r2SCAN ΔSCF gives the amorphous phase of In-Ga-Zn-O with 5:1:3 cation stoichiometry (defect-free) (remark: such values missed their lab check; a learned potential made the glass) a change in mean BE difference (O 1s minus In 3d) relative to crystalline In₂O₃, upper extreme of 6 quenched samples of 0.10 eV, a 1 × standard deviation of the change in the average binding-energy difference, O 1s minus In 3d, over 6 melt-quenched models of 0.05 eV, a sample-minus-crystalline ZnO shift in the mean O 1s − Zn 2p binding-energy difference, averaged over 6 quenched samples of -0.47 eV, a shift of the mean BE(O 1s) − BE(Zn 2p) versus crystalline ZnO, minimum over 6 quenched samples of -0.59 eV, a change in mean BE difference (O 1s minus Zn 2p) relative to crystalline ZnO, upper extreme of 6 quenched samples of -0.39 eV and a 1 × standard deviation of the change in the average binding-energy difference, O 1s minus Zn 2p, over 6 melt-quenched models of 0.09 eV. r2SCAN ΔSCF predicts that indium gallium oxide (amorphous, 1 In per 5 Ga) (defect-free, quenched sample 5) (remark: such values missed their lab check; a learned potential made the glass) has a change in the site-averaged binding-energy spacing ΔE_B(O 1s − In 3d) on going from crystalline In₂O₃ to the sample of 0.42 eV and a change in mean [BE(O 1s) − BE(Ga 2p)] vs. crystalline β-Ga₂O₃ of -0.15 eV. r2SCAN ΔSCF gives the amorphous phase of In-Ga-Zn-O with 4:1:1 cation stoichiometry (defect-free) (remark: such values missed their lab check; a learned potential made the glass) a change in mean BE difference (O 1s minus In 3d) relative to crystalline In₂O₃, upper extreme of 7 quenched samples of 0.13 eV, a 1 × standard deviation of the change in the average binding-energy difference, O 1s minus In 3d, over 7 melt-quenched models of 0.07 eV, a sample-minus-crystalline ZnO shift in the mean O 1s − Zn 2p binding-energy difference, averaged over 7 quenched samples of -0.53 eV, a shift of the mean BE(O 1s) − BE(Zn 2p) versus crystalline ZnO, minimum over 7 quenched samples of -0.69 eV, a change in mean BE difference (O 1s minus Zn 2p) relative to crystalline ZnO, upper extreme of 7 quenched samples of -0.47 eV and a 1 × standard deviation of the change in the average binding-energy difference, O 1s minus Zn 2p, over 7 melt-quenched models of 0.08 eV. HSE06 ΔSCF on r2SCAN geometries predicts that indium gallium oxide (amorphous, 2 In per 1 Ga) (defect-free) (remark: such values missed their lab check; a learned potential made the glass) has a change in mean BE difference (O 1s minus In 3d) relative to crystalline In₂O₃, upper extreme of 8 quenched samples of 0.07 eV and a 1 × standard deviation of the change in the average binding-energy difference, O 1s minus In 3d, over 8 melt-quenched models of 0.06 eV.